Simulation summary

Within PW91, the orthorhombic Zn3SO2 (110) surface (#36) (5.2 Å slab) (remark: doubtful: it includes the strain energy of another functional's geometry) is found to have a surface energy of 0.68 J m⁻².
Within DFT-PBE, the trigonal Sc2VN3 (10-10) surface (#164) (13.3 Å slab) is found to have a surface energy of 2.29 J m⁻².
the tetragonal ThGeO4 (001) surface (#88) (5.7 Å slab) was studied in DFT-r2SCAN, where its valence band maximum below the vacuum level equals 6.89 eV.
Within PBE+D3(BJ), Cl at the Se position (site 1 of 4) in trigonal ordered In0.75Ga0.25Se (#156) (1 in every 16 substituted) is found to have a ΔE_sub of 0.23 eV.
the rhombohedral ZrRuN2 (11-20) surface (#166) (8.3 Å slab) was studied in DFT-PBE, where its E_vac − EF equals 3.94 eV.
Eu2Cl3F (Pn-3m) was studied in SevenNet-l3i5 (machine-learned potential), where its highest phonon frequency at q = 0 for the cell used in the calculation equals 229.8 cm⁻¹.
Within GLLB-SC, MgCd3Hg2Zn2Te8 (C2) is found to have a computed bandgap of 1.08 eV.
trigonal ordered Hf0.25Zr0.75N (#164) was studied in AM05, where its mean density of states in a window of roughly ±0.4 eV centred on EF equals 0.257 states/eV per atom.
A neutral Ge interstitial in SnGeS4 (P3m1) (24-atom cell, from the pure elements) was studied in DFT (LDA) (remark: doubtful: it includes the strain energy of another functional's geometry), where its formation energy E_f equals -0.18 eV.
Within RPBE, a film with its surfaces parallel to the (311) planes of Rh (approximately 11 Å thick) is found to have an E_vac − EF of 4.47 eV.
Within PBE+D3(BJ), a neutral missing Ga atom in hexagonal ordered In0.5Ga0.5S (#187) (supercell of 32 atoms) (remark: doubtful) is found to have a maximum host-atom displacement of 1.017 Å.
Within PBE+D3, rhombohedral Mg2SiGeO6 (#146) (remark: doubtful) is found to have a hole conductivity effective mass (directional harmonic mean) of 2.309 m_e.
Within DFT-PBEsol, Mo at the Mn position in tetragonal BaMn2Sb2 (#139) (dopant: Mo, 25%) (remark: not the ground state) is found to have a lattice parameter a of 4.270 Å, a lattice parameter c of 13.72 Å, a mean distance between the dopant and its 4 nearest neighbours of 2.652 Å and a per-atom volume change ΔV/V0 of 1.271 %.
Within DFT (LDA), monoclinic MgZn2Al2Si3N8 (#6) is found to have a V/N of 10.2 A^3/atom.
Within r2SCAN+D3(BJ), SnSSe (Cm) is found to have a formation energy per atom of -0.50 eV/atom.
Ga at the Zn position in monoclinic ordered Mg0.5Zn0.5O (#8) (biaxially strained by -1.5% in the (10-10) plane ({211} in cubic notation), substituted fraction 1/9) was studied in DFT-PBEsol, where its ΔE_sub equals -0.06 eV.